DFT results

Si(110) surface with each topmost Si atom bonded to one H atom, etch step (*Si)(*SiH)SiF2 → the surface without it + SiF2(g) (SiF2 leaving; once the site has reacted with 1 HF), simulation cell of 1.25 nm² | transition-state theory on r²SCAN+rVV10 (remark: this method missed its lab check on barriers) | log10 of the rate constant of crossing the barrier in s⁻¹ (25 °C) -22.6 | log10 of the rate constant of crossing the barrier in s⁻¹ (250 °C) -6.9 | log10 of the rate constant of crossing the barrier in s⁻¹ (600 °C) 1.4
gaseous MoH3Cp | r²SCAN-D4//ωB97X-D3(BJ) | energy of the singlet relative to the triplet 15.9 kJ/mol